Calculations on BCl3 adsorption on fluorinated rutile-phase GeO2(110) (5.6 F_t and 5.6 F_br per nm²) (coverage 0.93 per nm², intact) with rev-vdW-DF2//r²SCAN+rVV10 (remark: not checked against measurements; depends on the slab's thickness; at best metastable, as a reacted form is lower in r2SCAN+rVV10) yield an adsorption energy (negative if bound) of -0.29 eV.

Calculations on SiH4 adsorbed on Co/Si-terminated CoSi(100) precovered with 13.7 Si per nm² (1.17 nm² cell) with optB88-vdW//rev-vdW-DF2 (remark: the same calculation in rev-vdW-DF2 missed its lab check on clean surfaces) yield an adsorption energy (negative if bound) of -0.33 eV.

Calculations on Mo(CO)6 adsorbed on Si-terminated tetragonal MoSi2(112) precovered with 4.8 I per nm² (1.65 nm² cell) with RPBE//rev-vdW-DF2 (remark: the same calculation in rev-vdW-DF2 missed its lab check on clean surfaces) yield an adsorption energy (negative if bound) of 0.67 eV.

With RPBE//rev-vdW-DF2, we obtain for adsorbed cyclo-CH2CH2CH2CH2CH2 on the (111) surface of platinum (remark: the same calculation in rev-vdW-DF2 missed its lab check) an adsorption energy (negative if bound) of 0.32 eV and a formation energy (against CH4(g) and H2(g)) of 4.43 eV.

Calculations on an atom of bromine bound to the Si-terminated (112) face of tetragonal WSi2 already covered with 14.5 extra silicon atoms per square nanometer (1.24 nm² cell) with optB88-vdW//rev-vdW-DF2 (remark: the same calculation in rev-vdW-DF2 missed its lab check on clean surfaces; the search may have missed a lower arrangement of the layer) yield an adsorption energy (negative if bound) of -3.30 eV and a change in adsorption energy from the clean surface (positive if weaker) of -0.02 eV.

With rev-vdW-DF2, we obtain for Rh(100) with adsorbed HCOOH (remark: this method missed its lab check) an adsorption energy (negative if bound) of -0.79 eV and a formation energy (against H2O(g), CH4(g) and H2(g)) of 1.18 eV.

With r²SCAN+rVV10//rev-vdW-DF2, we obtain for CH3OH on C2H5-precovered Ru(10-15) (5.9 C2H5/nm²) (1.35 nm² cell) (remark: the same calculation in rev-vdW-DF2 missed its lab check on clean surfaces; the layer has a lower arrangement that the search missed; the search may have missed a lower arrangement of the layer) an adsorption energy (negative if bound) of -0.72 eV and a change in adsorption energy from the clean surface (positive if weaker) of 0.48 eV.

With RPBE//rev-vdW-DF2, we obtain for PF3 adsorbed on the (010) surface of NiSi with mixed Ni/Si termination (lattice parameters b < a < c) (remark: the same calculation in rev-vdW-DF2 missed its lab check) an adsorption energy (negative if bound) of -0.49 eV and a formation energy (against HF(g), PH3(g) and H2(g)) of -1.51 eV.

Calculations on HfCp(NMe2)3 adsorbed on bare wurtzite ZnO(10-10) (coverage 0.54 per nm², intact) with HSE06-D3//r²SCAN+rVV10 (remark: not checked against measurements; partly dissociated, with a bond stretched by over 18%) yield an adsorption energy (negative if bound) of -3.04 eV.

Calculations on SiMe3(NHSiMe3) adsorbed on bare GaAs(110) (coverage 0.74 per nm², intact) with rev-vdW-DF2//r²SCAN+rVV10 (remark: the same calculation in r2SCAN+rVV10 missed its lab check) yield an adsorption energy (negative if bound) of -0.63 eV.

Calculations on Cl2 adsorbate on a substrate-free WSe2 monolayer (coverage 0.66 per nm², intact) with RPBE-D3//r²SCAN+rVV10 (remark: not checked against measurements) yield an adsorption energy (negative if bound) of -0.29 eV.

With RPBE-D3//r²SCAN+rVV10, we obtain for CoCp2 adsorbed on Si(111), with one CH3 on each top Si atom (coverage 0.87 per nm², intact) (remark: not checked against measurements) an adsorption energy (negative if bound) of -0.36 eV.

With rev-vdW-DF2, we obtain for AlH3(N(CH3)3) adsorbed on Ir(111) precovered with 6.8 Cl per nm² (1.03 nm² cell) (remark: this method missed its lab check on clean surfaces; an adsorbed state may be short-lived; it may split as it lands) an adsorption energy (negative if bound) of -4.79 eV.

Calculations on MoO2Br2 on CO-precovered Mo(321) (7.2 CO/nm²) (1.11 nm² cell) with rev-vdW-DF2 (remark: this method missed its lab check on clean surfaces; the layer rearranges into a higher form than its reference, and a lower one may exist; it may split as it lands) yield an adsorption energy (negative if bound) of -4.53 eV.

Calculations on atomic N adsorbed on 4H-SiC(000-1), with one H on each top C atom (coverage 1.02 per nm²) with ωB97M-V//r²SCAN+rVV10 (remark: not checked against measurements; a bond of the surface opens) yield an adsorption energy (negative if bound) of -2.06 eV and an adsorption energy (against half a free N2 molecule) of 2.95 eV.

Calculations on GaEt3 adsorbed on fluorinated monoclinic ZrO2(-111), with 18.0 F per nm² (coverage 0.75 per nm², intact) with HSE06-D3//r²SCAN+rVV10 (remark: not checked against measurements; the surface is metastable, as it has a lower form) yield an adsorption energy (negative if bound) of -0.84 eV.

Calculations on SiH3Cl adsorbed on Si-terminated CoSi2(111) precovered with 3.4 (EtCp) per nm² (1.49 nm² cell) with rev-vdW-DF2 (remark: this method missed its lab check on clean surfaces; the layer has a lower arrangement that the search missed) yield an adsorption energy (negative if bound) of -0.34 eV.

Calculations on HCN adsorbed on the I-precovered (2.2 nm⁻²), Al/Co-terminated CoAl(110) surface (0.91 nm² cell) with rev-vdW-DF2 (remark: this method missed its lab check on clean surfaces) yield an adsorption energy (negative if bound) of -2.35 eV and a change in adsorption energy from the clean surface (positive if weaker) of -0.06 eV.

Calculations on Si(OEt)4 adsorbed on bare Ta(110) (coverage 0.81 per nm², intact) with r²SCAN+rVV10 (remark: this method missed its lab check; at best metastable, as a reacted form is lower in r2SCAN+rVV10) yield an adsorption energy (negative if bound) of -2.62 eV.

Calculations on Al(C2H5)Cl2 adsorbed on Al/Cu-terminated η2-CuAl(001) (axes b < c < a) with RPBE//rev-vdW-DF2 (remark: the same calculation in rev-vdW-DF2 missed its lab check) yield an adsorption energy (negative if bound) of -1.22 eV and a formation energy (against Al(s), CH4(g), HCl(g) and H2(g)) of -1.72 eV.

With rev-vdW-DF2, we obtain for adsorbed Ta(CH3)3Cl2 on the Al-terminated (110) surface of Al3Ta at a preadsorbed Al coverage of 17.2 atoms nm⁻² (1.4 nm² cell) (remark: this method missed its lab check on clean surfaces) an adsorption energy (negative if bound) of -0.49 eV.

Calculations on XeF2 adsorbed on bare hexagonal La2O3(0001) (coverage 0.83 per nm², intact) with rev-vdW-DF2//r²SCAN+rVV10 (remark: not checked against measurements; at best metastable, as a reacted form is lower in r2SCAN+rVV10) yield an adsorption energy (negative if bound) of -0.46 eV.

Calculations on AlH2(Me-amd) on Cu(111) (Me-amd: N,N'-dimethylacetamidinate) with optB88-vdW//rev-vdW-DF2 (remark: the same calculation in rev-vdW-DF2 missed its lab check; some starts fell apart, so it may be short-lived) yield an adsorption energy (negative if bound) of -1.18 eV and a formation energy (against Al(s), CH4(g), NH3(g) and H2(g)) of 2.65 eV.

Calculations on Zr(NEtMe)4 adsorbed on Ge(100)-(2×1), with one Cl on each dimer atom (coverage 0.39 per nm², intact) with rev-vdW-DF2//r²SCAN+rVV10 (remark: not checked against measurements; the gap nearly closes, so it's sensitive to the cell and method; at best metastable, as a reacted form is lower in r2SCAN+rVV10) yield an adsorption energy (negative if bound) of -0.71 eV.

With optB88-vdW//rev-vdW-DF2, we obtain for SiF3N(CH3)2 adsorbed on silicon-terminated ZrSi2(021) (lattice axes c < a < b) (remark: the same calculation in rev-vdW-DF2 missed its lab check) an adsorption energy (negative if bound) of -0.61 eV and a formation energy (against CH4(g), NH3(g), SiH4(g), HF(g) and H2(g)) of -3.39 eV.

With rev-vdW-DF2, we obtain for Al(CH3)3 adsorbed on Al-terminated RuAl(100) precovered with 2.5 (EtCp) per nm² (1.61 nm² cell) (remark: this method missed its lab check on clean surfaces) an adsorption energy (negative if bound) of -0.69 eV.

Calculations on Al(CH3)3 adsorbed on Al/Ni-terminated NiAl(110) precovered with 3.2 PF3 per nm² (0.94 nm² cell) with rev-vdW-DF2 (remark: this method missed its lab check on clean surfaces; it may split as it lands) yield an adsorption energy (negative if bound) of -0.48 eV and a change in adsorption energy from the clean surface (positive if weaker) of 0.43 eV.

Calculations on RuCp2 adsorbed on hydroxylated tetragonal SrTiO3(001), SrO-ended, with 3.3 OH that bridge two Sr and 3.3 lattice OH per nm² (coverage 0.83 per nm², intact) with r²SCAN+rVV10 (remark: not checked against measurements; the real surface's reconstruction is left out; the surface is metastable, as it has a lower form) yield an adsorption energy (negative if bound) of -0.82 eV.

Calculations on Al(CH3)3 adsorbed on Al-terminated D023-ZrAl3(110) with r²SCAN+rVV10//rev-vdW-DF2 (remark: the same calculation in rev-vdW-DF2 missed its lab check; some starts fell apart, so it may be short-lived) yield an adsorption energy (negative if bound) of -1.44 eV and a formation energy (against Al(s), CH4(g) and H2(g)) of 0.74 eV.

With ωB97M-V//r²SCAN+rVV10, we obtain for SiH3(NMe2) adsorbed on bare zinc-blende ZnS(110) (coverage 0.82 per nm², intact) (remark: the same calculation in r2SCAN+rVV10 missed its lab check) an adsorption energy (negative if bound) of -1.08 eV.

Calculations on NiCp(NO) adsorbed on Ni-terminated δ-Ni2Si(100) (axes b < a < c) precovered with 5.7 CH3 per nm² (1.05 nm² cell) with rev-vdW-DF2 (remark: this method missed its lab check on clean surfaces; the layer rearranges into a higher form than its reference, and a lower one may exist) yield an adsorption energy (negative if bound) of -1.47 eV.

Calculations on SiHCl3 on a GaN(0001) slab with OH on three out of four top Ga atoms and H2O on the others (coverage 0.95 per nm², intact) with RPBE-D3//r²SCAN+rVV10 (remark: not checked against measurements; the slab has an unscreened polarization field; the surface is metastable, as it has a lower form; at best metastable, as a reacted form is lower in r2SCAN+rVV10) yield an adsorption energy (negative if bound) of -0.35 eV.